## Sn4S2OSe3Te2 (Pm)
rev-vdW-DF2 results
remark: doubtful: the cell and its end members may not have kept one structure
mixing enthalpy with respect to Pm Sn₄S₃Se₃Te₂ and Pm Sn₄O₃Se₃Te₂: 23.31 meV/atom